bcc Fe in Im-3m / PBE / D(E) averaged from about 0.2 eV below to about 0.2 eV above E$_{F}$: 0.962 states/eV per atom / mean Fermi velocity ⟨v$_{F}$⟩: 3.936 10⁵ m/s / spin polarisation near the Fermi level: 47.38 % / Voigt–Reuss–Hill shear modulus: 84.26 GPa / Young's modulus (Voigt–Reuss–Hill average): 220.4 GPa / c$_{11}$: 274.8 GPa [experiment: shear modulus = 83 GPa (bcc), Young's modulus = 200 GPa (bcc, 298 K), C11 = 237 GPa (α, single crystal)]
MgAlCH in P4/mmm / rSCAN / D(E) averaged from about 0.2 eV below to about 0.2 eV above E$_{F}$: 0.071 states/eV per atom
InCu$_{3}$O$_{2}$ in Cmme, no. 67 / PBE (remark: doubtful: it includes the strain energy of another functional's geometry) / ΔH$_{f}$: -0.41 eV atom⁻¹
NbSnS$_{4}$, 2D sheet, ΔL/L$_{0}$ = +1.5% along the in-plane direction orthogonal to a shortest lattice vector, other dimensions clamped / RPBE / E$_{vac}$ − E$_{F}$: 5.63 eV